HSE run on CsRbCdZn₂O₄ [Cm, no. 8] finished: mean bond length at the Rb site for 14-fold coordination = 3.282 angstrom, mean bond length at the Cs site for 14-fold coordination = 3.308 angstrom